Simulation summary

Crystal; Symmetry; System; Functional; Remark; Result; measured
rhombohedral CaSe2Y; R-3m; under biaxial strain of +4.5% in the (0001) plane, other dimensions fixed; r2SCAN; -; "R(589 nm) 7.710 %; real refractive index (589 nm) 1.328; k at 589 nm 0.580; real refractive index (193 nm) 2.183; k at 193 nm 1.984"; -
orthorhombic Mg3Te4Y; Cmmm; -; r2SCAN; -; "R(589 nm) 18.54 %; real refractive index (589 nm) 2.491; k at 589 nm 0.213; real refractive index (193 nm) 1.413; k at 193 nm 2.389"; -
CuVO3; Im-3; +1.6% biaxial strain in the (111) plane; PBEsol; doubtful: two programs disagree under PBEsol; "R(589 nm) 27.40 %; k at 589 nm 1.440"; -
monoclinic GaBr2 (digallium tetrabromide); C2/m; at 3 gigapascals; G0W0+BSE; -; "R(589 nm) 14.17 %; real refractive index (589 nm) 2.207"; -
tetragonal ordered TiCo2In0.5Al0.5; P4/mmm; -; PBEsol; doubtful; "R(589 nm) 58.72 %; real refractive index (193 nm) 1.607; k at 193 nm 1.974"; -
InAl4N2P3; I-4m2; -; PBEsol; -; "R(589 nm) 28.68 %; real refractive index (589 nm) 3.271; k at 589 nm 0.324; real refractive index (193 nm) 1.989; k at 193 nm 2.471"; -
CaCuTe2; P4/mmm; on the lattice of CaAgTe2; r2SCAN; -; "R(589 nm) 20.96 %; real refractive index (589 nm) 2.334; k at 589 nm 0.835; real refractive index (193 nm) 1.735; k at 193 nm 1.944"; -
orthorhombic InO3Sb; Pnma; -; HSE06+BSE; -; "R(589 nm) 19.29 %; real refractive index (589 nm) 2.567"; -
tetragonal As2GePb; I-42d; -; mBEEF; doubtful: it relaxed to a cell whose proportions differ from the given one's by over 8%; "R(589 nm) 50.17 %; real refractive index (589 nm) 3.731; k at 589 nm 2.750; real refractive index (193 nm) 0.955; k at 193 nm 2.160"; -
monoclinic AlIn2P3; C2/m; -; PBEsol; -; "R(589 nm) 57.08 %; real refractive index (589 nm) 4.403; k at 589 nm 3.441; real refractive index (193 nm) 0.869; k at 193 nm 2.553"; -
tetragonal GeMn2W; P4/mmm; -; SCAN; -; "R(589 nm) 61.35 %; real refractive index (589 nm) 5.124; k at 589 nm 3.940; real refractive index (193 nm) 1.718; k at 193 nm 3.244"; -
CuS; R3m; -; PBEsol; -; "R(589 nm) 84.09 %; real refractive index (589 nm) 0.215; k at 589 nm 1.981; real refractive index (193 nm) 2.072; k at 193 nm 1.718"; -
orthorhombic AlO3Ti; Pnma; +3% (001) biaxial strain; r2SCAN; -; "R(589 nm) 9.969 %; real refractive index (589 nm) 1.921; k at 589 nm 0.055; real refractive index (193 nm) 2.342; k at 193 nm 1.286"; -
rhombohedral F6PdZr; R-3; at 1.5 gigapascals; PBEsol; -; "R(589 nm) 4.051 %; real refractive index (589 nm) 1.504; k at 589 nm 0.010; real refractive index (193 nm) 1.519; k at 193 nm 0.150"; -
BeZnPb2As4; I-42m; on the lattice of BeZnSn2As4; PBEsol; -; "R(589 nm) 44.35 %; real refractive index (589 nm) 3.695; k at 589 nm 2.125; real refractive index (193 nm) 1.020; k at 193 nm 2.282"; -
W3CrO12; I4mm; -; r2SCAN; -; "R(589 nm) 25.09 %; real refractive index (589 nm) 2.661; real refractive index (193 nm) 1.213; k at 193 nm 1.676"; -
Cu3Au-type Pt3Ti; -; under uniaxial strain of -3% in the [110] direction; LAK; -; "R(589 nm) 61.93 %; real refractive index (589 nm) 5.393; k at 589 nm 3.974; real refractive index (193 nm) 1.284; k at 193 nm 1.878"; -
hexagonal HgO (mercury monoxide); P6_3mc; -; SCAN; -; "R(589 nm) 22.42 %; real refractive index (589 nm) 2.335; k at 589 nm 0.958; real refractive index (193 nm) 1.859; k at 193 nm 0.571"; HgO (Pnma): refractive index 2.5 (293 K)
stannite Cu2HgSnSe4; I-42m; +2.4% biaxial strain in the (001) plane, other dimensions held; r2SCAN; -; "R(589 nm) 27.79 %; real refractive index (589 nm) 2.712; k at 589 nm 1.116; real refractive index (193 nm) 2.078; k at 193 nm 1.734"; -
hexagonal Ge2NbV; P-6m2; at 5 gigapascals; v2-sregTM; -; "R(589 nm) 46.05 %; real refractive index (589 nm) 3.274; k at 589 nm 2.450; real refractive index (193 nm) 2.392; k at 193 nm 2.621"; -
Ti4RuAu; P4/mmm; -; r2SCAN; -; "R(589 nm) 60.01 %; real refractive index (589 nm) 3.953; k at 589 nm 3.874; real refractive index (193 nm) 1.241; k at 193 nm 2.476"; -
trigonal Co2Nb3NiSi3; P3m1; -; TM; -; "R(589 nm) 52.67 %; real refractive index (589 nm) 4.983; k at 589 nm 2.514; real refractive index (193 nm) 1.470; k at 193 nm 2.618"; -
RhCo3Ag3Pt; P-4m2; -; BEEF-vdW; -; "R(589 nm) 69.44 %; real refractive index (589 nm) 2.047; k at 589 nm 4.185; real refractive index (193 nm) 1.079; k at 193 nm 1.529"; -
Cd2BiSbO6; R-3; -; G0W0+BSE; -; "R(589 nm) 17.44 %; real refractive index (589 nm) 2.434"; -